{"compound": "an O vacancy with added Cl near the interface of amorphous Al2O3 on monolayer MoS2", "system": "1.5 Å into the amorphous Al2O3 from interface 1", "method": "HISS", "remark": "one site in one model; includes a wider rearrangement of the stack; a lower structure may be missing; not checked against measurements", "binding energy (positive if bound) relative to a free Cl atom (Fermi level at the VBM of monolayer MoS2) [eV]": 1.60, "binding energy (positive if bound) relative to a free Cl atom (Fermi level at mid-gap of monolayer MoS2) [eV]": 2.68, "binding energy (positive if bound) relative to a free Cl atom (Fermi level at the CBM of monolayer MoS2) [eV]": 3.75}